Simulation summary

| compound | space group | case | functional | remark | result | experiment |
|---|---|---|---|---|---|---|
| Cu2O(311) slab | Pn-3m, no. 224 | 5.1 Å thick | DFT (r2SCAN) | - | theoretical E_g 0.9 eV | bulk Cu2O (Pn-3m): band gap 2.17 eV |
| NpCo2 | Fd-3m, no. 227 | neutral V_Np center, 24-atom simulation cell | DFT (PBEsol) | doubtful | DOS near E_F (about ±0.4 eV) 2.001 states/eV per atom; spin polarization around the Fermi energy 57.94 %; total magnetization of the cell 12.38 μB; highest spin magnetic moment among all atomic sites 2.668 μB | - |
| Hf2Fe2Ir4Co3NiGa4 | Fmm2 | - | MACE-MPA-0 (machine-learned potential) | - | E_form -0.4 eV atom⁻¹ | - |
| 3R-AgInO2 | - | Sc_In center, 1 out of 7 | hybrid DFT (HSE06) | doubtful: it includes the strain energy of another functional's geometry | substitution energy -5.1 eV | - |
| Ca2Al2SiGeO8F2 | C2, no. 5 | - | DFT (r2SCAN) | - | transverse elastic wave velocity in the polycrystal 4.414 km s⁻¹; Debye temperature (elastic) 655.7 K | - |
| La2Y2Ge2O(100) slab | I4/mmm, no. 139 | 9.1 Å thick | hybrid DFT (HSE06) | doubtful: it includes the strain energy of another functional's geometry | E_surf 1.0 J m-2 | - |
| Li2CrF6 | P42/mnm, no. 136 | neutral V_Li center, 36-atom simulation cell | LDA+U | - | total magnetization of the cell 7 μB; highest spin magnetic moment among all atomic sites 1.929 μB | - |
| ScAu5(10-10) slab | P-62m, no. 189 | 13.0 Å thick | WC | - | DOS near E_F (about ±0.2 eV) 0.446 states/eV per atom | - |
| ScZrIrAg(110) slab | F-43m, no. 216 | 4.7 Å thick | DFT (PBEsol) | - | theoretical E_g 0.0 eV | - |
| Cs2In2As2O | C2/m, no. 12 | - | MACE-MPA-0 (machine-learned potential) | - | V/N 31 Å³/atom | - |
| Ir5Rh4(001) slab | Immm, no. 71 | 22.8 Å thick | rev-vdW-DF2 | - | DOS near E_F (about ±0.2 eV) 1.139 states/eV per atom | - |
| Sc4Pd2Ag | - | (0001) film, about 15 Å thick, orientation given in the ordered crystal's axes, with erbium in place of the outermost scandium | DFT (PBEsol) | - | magnetization M 0.3 μB/atom | - |
| VFeP | Pnma, no. 62 | - | optB86b-vdW | doubtful: it includes the strain energy of another functional's geometry | E_form -0.9 eV atom⁻¹ | - |
| Ag8Ge | - | (100) film, thickness t ≈ 9 Å | hybrid DFT (HSE06) | - | work function φ 4.2 eV | - |
| LaFeCN | P4/nmm | (100) surface, 9.0 Å film | BLYP | - | DOS near E_F (about ±0.2 eV) 0.477 states/eV per atom | - |
| Zn4In4GaGe3 | P1 | - | DFT (r2SCAN) | - | E_form 0.1 eV atom⁻¹ | - |
| spinel Mg2GeO4 | - | Ga_Ge center, 1 out of 8 | MS-B86bl | - | theoretical maximum gap around the Fermi energy 3.739 eV; theoretical energy of the lowest unoccupied state relative to the highest occupied state 0.000 eV | Mg2GeO4 (spinel, Fd-3m): optical gap 5.1 eV (film, spectroscopic ellipsometry) |
| Cu3Au-type TaIr3(311) slab | - | 4.7 Å thick | DFT (LDA) | - | work function φ 4.7 eV | - |
| CaBiO3 | R3, no. 146 | Te_Bi center (site 1 of 2), 1 out of 6 | hybrid DFT (HSE06) | - | theoretical maximum gap around the Fermi energy 1.185 eV; theoretical energy of the lowest unoccupied state relative to the highest occupied state 0.879 eV; total magnetization of the cell 1 μB; highest spin magnetic moment among all atomic sites 0.183 μB | - |
| Cs3AgF4 | Immm, no. 71 | - | WC | doubtful: it includes the strain energy of another functional's geometry | E_form -2.4 eV atom⁻¹ | - |
| NiAuSn4 | P21/c | (001) surface, 13.2 Å film | MS0 | doubtful: it includes the strain energy of another functional's geometry | E_surf 0.4 J m-2 | - |
| Ta2RuNiSi2(11-20) slab | R3m, no. 160 | 6.1 Å thick | DFT (r2SCAN) | - | E_surf 2.6 J m-2 | - |
| Sn2SiGeO8 | I-4m2, no. 119 | - | evGW0@r2SCAN | - | theoretical E_g 4.5 eV | - |
| CsLiCdO2(010) slab | P-1, no. 2 | 22.5 Å thick | r2SCAN+D4 | - | theoretical E_g 1.8 eV | - |